First-principles data

At the r²SCAN level, K₄Ag₄BrF₁₅ [Cm] shows an E_form of -1.85 eV per atom.

At the r2SCAN+rVV10 level, Hg₃(BH₄)₂Te₂ [C2] shows an E_form of 0.01 eV per atom.